Computed values

When Ga3S4 (Fd-3m) (spin-orbit: if heavy) is calculated with anisotropic Eliashberg theory in r²SCAN, the superconducting transition temperature from anisotropic Eliashberg theory in r2SCAN, including any correction for spin-orbit coupling is 1.7 K.